Calculated properties

orthorhombic Ag1 Li1 Te1 [Pnma], cell parameters taken from NaLiTe by r2SCAN+SOC → computed bandgap energy 1.1 eV
Ca2Zn3S5 [R3m] by DFT (PBEsol) → electron effective mass m* 0.22 m_e
MgZnSSe [P-4m2], +3% biaxial strain in the (001) plane, other dimensions held by LDA+SOC → computed Eg (direct) 1.582 eV
cubic Ni1 Pt1 V6 [Pm3̄] by DFT (PBEsol) → volume per atom 13 Å^3/atom
monoclinic Cu2 S1 Sc2 Te3 [C2] by r2SCANh+SOC → volume per atom 23 Å^3/atom
CaHgCl2 [R-3m], +1.12% shear strain between [0001] and [11-20] by r2SCAN+SOC → ΔE vs. the undeformed cell 0.026 meV/atom, tangential stress 0.023 GPa
Ge2PtS2Te [P3m1] by DFT (PBEsol) → c33 77.47 GPa, c44 33.74 GPa, ν_VRH 0.363, isotropic aggregate VP 3.752 km/s, vt (polycrystal) 1.739 km/s, ΘD (elastic) 217.3 K
tetragonal Al3 As2 N1 [I4̄m2], (001) in-plane biaxial strain of +1.5% by revM11 → computed bandgap energy 5.9 eV
trigonal Cd1 Mg1 S1 Se1 [P3m1], (0001) in-plane biaxial strain of -1% by PBEsol+D3 → volume per atom 25 Å^3/atom
trigonal Al2 In2 P1 Sb3 [P3m1] by TASK → computed Eg (direct) 0.333 eV
orthorhombic Ca1 O4 Zn3 [Amm2] by DFT (r2SCAN) → computed bandgap energy 1.6 eV
rhombohedral Al5 Bi1 P3 Sb1 [R3m] by DFT (PBEsol) → volume per atom 24 Å^3/atom
tetragonal Rb2 Si1 Te4 Zn1 [I4̄2m] by DFT (r2SCAN) → E_f -0.7 eV per atom
tetragonal Pd1 Ta2 [I4/mmm] by N12 → computed bandgap energy 0.0 eV
rhombohedral Ba2 F1 N1 [R3̄m], (0001) in-plane biaxial strain of +2.4% by WC → computed Eg (direct) 0.903 eV
monoclinic Pt1 Se3 Ta1 Te1 [Cm], (100) in-plane biaxial strain of -2.4% by r2SCAN+D3(BJ) → distance from tantalum to the furthest atom in its first coordination sphere 2.985 Å, (100) out-of-plane strain 2.550 %
tetragonal Ba2 O6 Ru1 Sr1 [I4/m], (001) in-plane biaxial strain of -0.5% by hybrid DFT (HSE06) (remark: not the ground state) → volume per atom 15 Å^3/atom
tetragonal Al1 Ca1 Sr2 [P4mm] by PBEsol+D3(BJ) (remark: doubtful) → average band velocity magnitude at EF 2.821 10⁵ m/s
trigonal In1 Li1 Te2 [P3̄m1], uniaxial strain ε = +1.5% along [112̄0] by DFT-LDA → frequency of the lowest Γ-point optical mode (negative values denote imaginary frequencies) 89.45 1/cm
trigonal Mg2 S2 Sc2 Se3 [P3̄m1] by rVV10 → c13 21.97 GPa, c33 55.22 GPa, c44 2.67 GPa, ν_VRH 0.386
triclinic Mo1 Nb1 W8 [P1̄] by DFT (PBEsol) → volume per atom 16 Å^3/atom
tetragonal Ag2 Al2 La1 [I4/mmm] by HSEsol → volume per atom 21 Å^3/atom
cubic Nb3 Ru1 [Fm3̄m], at a pressure of 5 GPa by HISS → computed bandgap energy 0.0 eV
tetragonal La1 Mg2 Pt2 [P4/mmm] by MACE-MPA-0 (machine-learned potential) → c44 16.65 GPa, ν_VRH 0.387, isotropic aggregate VP 3.397 km/s, vt (polycrystal) 1.457 km/s, ΘD (elastic) 176.2 K
rhombohedral Cl6 Cu2 Sn1 [R3̄] by HSE06+D3 → computed bandgap energy 2.3 eV
cubic Ga1 Pt1 V1 [F4̄3m] by DFT-LDA → frequency of the lowest Γ-point optical mode (negative values denote imaginary frequencies) 212.8 1/cm
orthorhombic Cr1 Rh1 [Pmma], at a pressure of 2 GPa by DFT (r2SCAN) → near-Fermi-level density of states (DOS, window half-width ≈ 0.2 eV) 0.996 states/eV per atom, average band velocity magnitude at EF 3.601 10⁵ m/s
monoclinic Mo1 W1 [P2₁/m] by RPA@r2SCAN → energy relative to the Cmmm phase 2.60 meV/atom
MnFe2CuN [P4/mmm] by PBEsol+DMFT → largest long-lived d-shell local moment in the paramagnetic state 3.296 μB, largest instantaneous d-electron local moment 3.519 μB
Ag2Fe2SeTe3 [C2] by AM05 (remark: not the ground state) → net spin moment 0.9 Bohr magnetons per atom
CsK2Rb2F5 [C2/m] by PBEsol+D3(BJ) → alloy formation enthalpy from the C2/m parent compounds CsRb₄F₅ and CsK₄F₅ 2.416 meV/atom
triclinic Al1 Ga1 Hg1 S3 Se1 [P1] by DFT (PBEsol) → orientationally averaged electronic relative permittivity εr,∞ 6.947, directionally averaged long-wavelength refractive index 2.636